DFT results

| formula | space group | system | functional | remark | result | measured |
|---|---|---|---|---|---|---|
| ferrosoferric oxide | Cmcm | Ir_{Fe} (site 1 of 2), 1-in-18 replacement | HSE06 | not the ground state; doubtful: the cells may differ in a second way, such as a distortion that only some of them made, so their differences needn't come from the stated change | M_tot per cell 77 μB; largest atomic spin magnetic moment 4.121 μB | - |
| Rb4Hg2O | C2/m | - | HSE06 | doubtful | DOS within ~0.2 eV of E_F 0.227 states/eV per atom | - |
| (010) β-sodium metagallate surface | - | 3.6 Å slab | PBEsol+D3 | - | conduction band minimum below the vacuum level 2.88 eV | - |
| (110) Pt₃Ag₂ surface | I4/mmm | 5.9 Å slab | HSE06 | - | electron work function 4.94 eV | - |
| TaMo3Se7Te | P1 | As substituting for Se (site 1 of 7), 1 in 14 | HSE06+D3(BJ) | doubtful: it includes the strain energy of another functional's geometry | substitution energy 1.64 eV | - |
| MnAlSi | P4/nmm | - | PBEsol | - | magnetic moment 0.53 μ_B/atom | - |
| BaCuBSe₃ | C2/m | - | SevenNet-l3i5 (machine-learned potential) | without LO-TO splitting | highest optical phonon frequency at Γ 701 1/cm | - |
| (010) Pb₃Zn₂S₂Te₃ surface | Cm | 8.2 Å slab | BEEF-vdW | - | ionization potential (IP) 5.05 eV | - |
| InGa₂N₂As | P3m1 | - | HSE06 | - | computed HOMO-LUMO energy gap ΔE_HL 0.079 eV | - |
| InAl4Sb5 | I-4m2 | - | PET-MAD-S 1.6 (machine-learned potential) | without LO-TO splitting | highest optical phonon frequency at Γ 327 1/cm | - |
| LaSc₅Rh₄ | P4/mmm | - | HSE06 | doubtful | DOS within ~0.2 eV of E_F 0.437 states/eV per atom | - |
| manganese monoselenide | P6₃/mmc | - | HSE06 | not the ground state | computed bandgap 0.00 eV | MnSe (NaCl type, Fm-3m): band gap = 2.5 eV |
| (110) RbCrCl₃ surface | C2/c | 12.0 Å slab | HSEsol | not the ground state | largest atomic spin magnetic moment 3.604 μB | - |
| Sc₄BiSe₂ | P2₁/m | neutral V_{Bi}, 28-site supercell | HSE03 | - | DOS within ~0.4 eV of E_F 0.594 states/eV per atom | - |
| NbCoAl | Amm2 | neutral Co_{Al} (next to 4 Al, 2 Co and 6 Nb), 36-atom host supercell, chemical potentials taken from the elemental phases | PBEsol | - | defect formation enthalpy ΔH_f 0.52 eV | - |
| (110) MgPtPdAl surface | F-43m | 13.1 Å slab | PBEsol | - | electron work function 4.49 eV | - |
| MgIrGe | P4/nmm | - | HSE06 | - | computed bandgap 0.00 eV | - |
| Ta₂W₃S₁₀ | Cm | 2D sheet, 1-layer | PET-MAD-S 1.6 (machine-learned potential) | doubtful: it includes the strain energy of another functional's geometry | heat of formation -1.05 eV/atom | - |
| BaPtBiO₆ | P312 | neutral V_{O}, 27-atom host supercell, chemical potentials taken from the elemental phases | SevenNet-l3i5 (machine-learned potential) | - | defect formation enthalpy ΔH_f 1.31 eV | - |
| Ti₃InO | Cmcm | neutral V_{O}, 30-atom host supercell, chemical potentials taken from the elemental phases | SevenNet-0 (machine-learned potential) | - | defect formation enthalpy ΔH_f 5.85 eV | - |
| iron disilicide | P4/mmm | Pt_{Si}, 6.25% Pt substitution | WC | - | DOS within ~0.4 eV of E_F 0.396 states/eV per atom | - |
| Ag₃Cu₂ | I4/mmm | - | optPBE-vdW | - | DOS within ~0.2 eV of E_F 0.287 states/eV per atom | - |
| Ga2AsSb | P1 | neutral Sb vacancy (site 4 of 4), 48-atom cell | optB88-vdW | - | computed HOMO-LUMO energy gap ΔE_HL 0.000 eV | - |
| Zr₂CoNiBi₂ | P-4m2 | - | PBEsol | - | elastic Debye temperature θ_D 303.6 K | - |
| Ag₃Cd₂HgP₃S₁₂ | C2 | - | r2SCAN | - | reciprocal of the direction-averaged inverse hole effective mass 0.749 mₑ; excess enthalpy over a mechanical mixture of I-4 AgHgPS₄ and I-4 AgCdPS₄ -0.096 meV/atom | - |
| Ga₆Al₂As₇Sb | Cm | - | evGW0@r²SCAN | - | computed bandgap 1.43 eV | - |
| In₂HfCl₂Br₄ | C2/m | - | HISS+SOC | - | computed bandgap 4.00 eV | - |
| Pt₂Cu₃ | P4₂/m | neutral V_{Pt}, 40-site supercell | optB88-vdW | - | DOS within ~0.4 eV of E_F 0.601 states/eV per atom | - |
| CrCu₈ | I4/mmm | - | MACE-MPA-0 (machine-learned potential) | - | elastic constant C44 78.19 GPa; ν_H 0.353; longitudinal sound velocity v_l (polycrystalline) 4.676 km/s; polycrystalline transverse sound velocity 2.231 km/s; elastic Debye temperature θ_D 322.9 K | - |
| Ti₂InN MAX phase | - | Sn_{Ti}, 1-in-16 replacement | r²SCAN+SOC | doubtful: it includes the strain energy of another functional's geometry | substitution energy 4.58 eV | - |
| BaMn₂As₂O | P4/mmm | neutral Hᵢ, 24-atom host supercell, chemical potentials taken from the elemental phases | PBEsol | - | defect formation enthalpy ΔH_f 0.58 eV | - |
| HgZn₂S₃ | R3 | Te_{S} (site 2 of 4), 1-in-24 replacement | r2SCAN | - | a-axis length 6.831 Å; unit cell dimension c 19.49 Å; avg. dopant–NN distance (4 neighbors) 2.643 Å; per-atom volume change ΔV/V_0 1.579 % | - |